Calculated properties

formula & space group & case & theory & remark & result \\
\hline
SrAg2In & F-43m & - & HISS & - & density of states within about 0.2 eV of the Fermi energy 0.527 states/eV per atom; elastic modulus C11 40.63 GPa; elastic modulus C12 41.45 GPa; elastic modulus C44 -18.68 GPa \\
Cd₂Sn₂SSe₂Te & Pmm2, no. 25 & - & r²SCAN & - & density of states within about 0.2 eV of the Fermi energy 0.181 states/eV per atom \\
Zn₅InGe & P4/mmm, no. 123 & - & HSE06 & - & density of states within about 0.2 eV of the Fermi energy 0.238 states/eV per atom \\
RuCuAl & Fmmm, no. 69 & - & HSEsol & - & density of states within about 0.2 eV of the Fermi energy 0.281 states/eV per atom \\
Ti₆Ge₂Si & P6̄2m, no. 189 & - & PBEsol & - & density of states within about 0.2 eV of the Fermi energy 0.549 states/eV per atom; G_VRH 82.57 GPa; aggregate Young's modulus Y (VRH) 208.1 GPa; elastic modulus C11 264.2 GPa; elastic modulus C12 90.57 GPa; elastic modulus C13 102.0 GPa \\
Cd₂PtAg & P4/mmm, no. 123 & - & r²SCAN+SOC & - & density of states within about 0.2 eV of the Fermi energy 0.276 states/eV per atom \\
BeTe & Fm-3m & - & r²SCAN & - & density of states within about 0.2 eV of the Fermi energy 0.274 states/eV per atom; Fermi velocity averaged over the Fermi surface 6.812 10⁵ m/s; energy difference ΔE with respect to the zincblende phase 588.3 meV atom⁻¹ \\
LiMnSb & P4/nmm, no. 129 & - & PBEsol & not the ground state & density of states within about 0.2 eV of the Fermi energy 0.693 states/eV per atom; spin polarization near the Fermi level -25.43 %; largest atomic spin magnetic moment 3.682 Bohr magnetons \\
CoPdAgIn & Pmmm, no. 47 & +3% [001]/[010] shear strain & PBEsol & doubtful: it relaxed to a cell whose proportions differ from the given one's by over 8% & density of states within about 0.2 eV of the Fermi energy 0.950 states/eV per atom; Fermi velocity averaged over the Fermi surface 1.975 10⁵ m/s; spin polarization near the Fermi level -73.48 %; largest atomic spin magnetic moment 1.208 Bohr magnetons; strain energy per atom 2.390 meV atom⁻¹; σ_shear 1.657 GPa \\
ScTiCo₄ & F4̄3m, no. 216 & - & SCAN+rVV10 & - & density of states within about 0.2 eV of the Fermi energy 1.030 states/eV per atom \\
Y₂InGe & Amm2, no. 38 & lattice fixed to that of La₂InGe & PBEsol & - & density of states within about 0.2 eV of the Fermi energy 0.738 states/eV per atom; Fermi velocity averaged over the Fermi surface 3.465 10⁵ m/s; directionally averaged bare plasma frequency 3.127 eV; direction-averaged ρλ 19.57 10⁻¹⁶ Ω m² \\
ThSi2-type yttrium disilicide & - & biaxial ε∥ = -1.5%, (110) plane & HSE06 & - & density of states within about 0.2 eV of the Fermi energy 0.295 states/eV per atom; strain energy per atom 5.398 meV atom⁻¹; average in-plane stress (tensile positive) -3.061 GPa \\
Cu₈Ga & I4/mmm, no. 139 & - & PBEsol & - & density of states within about 0.2 eV of the Fermi energy 0.328 states/eV per atom; G_VRH 52.80 GPa; aggregate Young's modulus Y (VRH) 142.8 GPa; elastic modulus C11 257.6 GPa; elastic modulus C12 84.41 GPa; elastic modulus C13 142.4 GPa \\
BaCdGe & P63/mmc & on the lattice of BaAuGe & PBEsol & - & density of states within about 0.2 eV of the Fermi energy 0.334 states/eV per atom; directionally averaged bare plasma frequency 2.486 eV; ab-plane unscreened plasma frequency 2.867 eV; c-axis Drude plasma frequency 1.449 eV; direction-averaged ρλ 40.36 10⁻¹⁶ Ω m²; basal-plane resistivity scaling figure of merit (ρ0λ) 31.93 10⁻¹⁶ Ω m² \\
BaIr₂Cu & R3m, no. 160 & biaxial ε∥ = -3.6%, (0001) plane & r²SCAN+SOC & - & density of states within about 0.2 eV of the Fermi energy 0.919 states/eV per atom; Fermi velocity averaged over the Fermi surface 2.891 10⁵ m/s; strain energy per atom 71.74 meV atom⁻¹; average in-plane stress (tensile positive) -14.63 GPa \\
La2AlCd & P4/mmm & - & HISS & - & density of states within about 0.2 eV of the Fermi energy 0.449 states/eV per atom; Fermi velocity averaged over the Fermi surface 4.304 10⁵ m/s; G_VRH 29.45 GPa; aggregate Young's modulus Y (VRH) 73.83 GPa; elastic modulus C11 70.45 GPa; elastic modulus C12 34.08 GPa \\